At the BLYP level, monoclinic Ni8GeSi7 (Cm, No. 8) (+1.6% biaxial strain in the (001) plane, other dimensions held) shows a density of states N(E) averaged over approximately E_F ± 0.4 eV of 0.309 states/eV per atom. At the PET-OMAD-S (machine-learned potential) level, rhombohedral Ag2Ge2O3 (R-3m, No. 166) (at 1.5 GPa) (remark: without LO-TO splitting) shows a highest-frequency Γ mode without LO–TO splitting of 675 cm⁻¹.